{"formula": "amorphous InGaZnO4 of low density (4.75 g/cm³)", "case": "In atom (neighbours O at 2.05, 2.15 and 2.18 Å; nearest metal Zn at 2.98 Å; 2.11 Å from the defect) with the most spin in its sphere at an O vacancy holding one H (charge 0; as H on metal; the missing O was bonded to 2 In and 1 Zn; nearest metals In at 2.1 Å, Zn at 2.5 Å, In at 2.5 Å, Zn at 2.6 Å and Zn at 3.7 Å)", "xc": "HSE06 on r2SCAN geometries", "remark": "a learned potential made the glass; this form is never the stable one in HSE06", "N_s↑ − N_s↓ in the atom's PAW sphere [electrons]": 0.266, "p contribution to the atom's net spin in its projector augmented-wave (PAW) sphere [electrons]": 0.095, "d component of the site-projected spin magnetisation (PAW sphere) [electrons]": -0.001}
{"formula": "amorphous Ga-Zn oxide (Ga:Zn = 2:1)", "case": "Ga atom (neighbours O at 1.80, 1.81, 1.90 and 1.96 Å; nearest metal Zn at 2.89 Å; 4.81 Å from the defect) at an O vacancy (charge +1; the missing O was bonded to 2 Ga and 1 Zn; nearest metals Ga at 1.7 Å, Zn at 2.3 Å, Ga at 3.1 Å, Ga at 3.3 Å and Ga at 3.4 Å)", "xc": "LAK on r2SCAN geometries", "remark": "a learned potential made the glass; it may ionize in a larger cell; this form is never the stable one in HSE06", "N_s↑ − N_s↓ in the atom's PAW sphere [electrons]": 0.003, "p contribution to the atom's net spin in its projector augmented-wave (PAW) sphere [electrons]": 0.001, "d component of the site-projected spin magnetisation (PAW sphere) [electrons]": 0.000}
{"formula": "amorphous In-Ga-Zn-O (In:Ga:Zn = 1:3:6)", "case": "H atom (neighbours Zn at 1.78 Å (which has 3 O), In at 1.86 Å (4 O); nearest O at 2.70 and 2.70 Å) at an O vacancy holding one H (charge 0; as H on metal; the missing O was bonded to 1 In, 1 Ga and 1 Zn; nearest metals Ga at 2.1 Å, Zn at 2.2 Å, In at 2.2 Å, Zn at 3.3 Å and Zn at 3.5 Å)", "xc": "HSE06 on r2SCAN geometries", "remark": "a learned potential made the glass; it may ionize in a larger cell; this form is never the stable one in HSE06", "N_s↑ − N_s↓ in the atom's PAW sphere [electrons]": 0.006}
{"formula": "amorphous In-Ga-Zn oxide (In:Ga:Zn = 4:2:3)", "case": "O atom (neighbours Ga at 1.93 Å (which has 5 O), Zn at 1.94 Å (4 O), Ga at 2.03 Å (5 O), In at 2.29 Å (4 O); 3.26 Å from the defect) at an O vacancy holding one H (charge 0; as H on metal; the missing O was bonded to 3 In; nearest metals In at 2.1 Å, In at 2.2 Å, In at 2.3 Å, Ga at 3.0 Å and Zn at 3.4 Å)", "xc": "LAK on r2SCAN geometries", "remark": "a learned potential made the glass; it may ionize in a larger cell; this form is never the stable one in HSE06", "N_s↑ − N_s↓ in the atom's PAW sphere [electrons]": 0.014, "p contribution to the atom's net spin in its projector augmented-wave (PAW) sphere [electrons]": 0.063}
{"formula": "a-InGaO (In:Ga = 1:1)", "case": "H atom (neighbours In at 1.77 Å (which has 4 O), In at 1.91 Å (5 O); nearest O at 2.34 and 2.67 Å) at an O vacancy with one H 3.4 Å away (charge 0; as H on metal; the missing O was bonded to 3 In and 1 Ga; the metals nearest to the vacant site are In at 1.6 Å, Ga at 2.2 Å, In at 2.3 Å, In at 3.3 Å and Ga at 3.6 Å)", "xc": "LAK on r2SCAN geometries", "remark": "a learned potential made the glass; this form is never the stable one in HSE06", "N_s↑ − N_s↓ in the atom's PAW sphere [electrons]": 0.003}
{"formula": "a-GaZnO (Ga:Zn = 5:1)", "case": "Ga atom (neighbours O at 1.81, 1.84 and 1.86 Å; nearest metal Ga at 2.73 Å; 1.86 Å from the defect) with the most spin in its sphere at an O vacancy with one H 2.2 Å away (charge 0; as H on metal; the missing O was bonded to 2 Ga and 1 Zn; the metals nearest to the vacant site are Ga at 1.8 Å, Ga at 2.0 Å, Zn at 2.4 Å, Ga at 3.1 Å and Ga at 3.1 Å)", "xc": "LAK on r2SCAN geometries", "remark": "a learned potential made the glass; this form is never the stable one in HSE06", "N_s↑ − N_s↓ in the atom's PAW sphere [electrons]": 0.052, "p contribution to the atom's net spin in its projector augmented-wave (PAW) sphere [electrons]": 0.090, "d component of the site-projected spin magnetisation (PAW sphere) [electrons]": 0.017}
{"formula": "amorphous In-Ga-Zn-O (In:Ga:Zn = 5:1:3)", "case": "In atom (neighbours O at 2.11, 2.12, 2.13, 2.14 and 2.21 Å; nearest metal In at 3.09 Å; 5.58 Å from the defect) at an O vacancy holding one H (charge 0; as H on metal; the missing O was bonded to 1 Ga and 2 Zn; nearest metals Zn at 1.6 Å, Zn at 2.0 Å, Ga at 2.3 Å, In at 3.1 Å and Ga at 3.4 Å)", "xc": "DFT (r2SCAN)", "remark": "a learned potential made the glass; it may ionize in a larger cell; this form is never the stable one in HSE06", "N_s↑ − N_s↓ in the atom's PAW sphere [electrons]": 0.011, "p contribution to the atom's net spin in its projector augmented-wave (PAW) sphere [electrons]": 0.014, "d component of the site-projected spin magnetisation (PAW sphere) [electrons]": 0.010}
{"formula": "amorphous In-Ga-Zn oxide (In:Ga:Zn = 2:1:1)", "case": "In atom (neighbours O at 2.09, 2.12 and 2.17 Å; H at 1.91 Å; nearest metal Ga at 3.17 Å; 1.71 Å from the defect) with the most spin in its sphere at an O vacancy holding one H (charge 0; as H on metal; the missing O was bonded to 2 In and 1 Ga; nearest metals In at 1.7 Å, Ga at 2.0 Å, In at 2.2 Å, Zn at 3.8 Å and In at 3.9 Å)", "xc": "HSE06 on r2SCAN geometries", "remark": "a learned potential made the glass; it may ionize in a larger cell; this form is never the stable one in HSE06", "N_s↑ − N_s↓ in the atom's PAW sphere [electrons]": 0.083, "p contribution to the atom's net spin in its projector augmented-wave (PAW) sphere [electrons]": 0.050, "d component of the site-projected spin magnetisation (PAW sphere) [electrons]": 0.012}